| Crystal | Space group | Theory | Electron band mass [mₑ] |
|---|---|---|---|
| ScCuSe$_2$ | No. 62 | DFT-PBEsol | 0.67 |